Calculated properties

GaAlTe2 [R3m] was studied in HSE06+D3, where its calculated E_gap equals 0.95 eV.
Within HSE06, KHfON [P4/nmm] is found to have a calculated E_gap of 3.07 eV.
HO4PbV [#2] was studied in HSE06, where its calculated E_gap equals 3.75 eV.
PdSe2Zn [#131] was studied in HSE06, where its calculated E_gap equals 0.84 eV.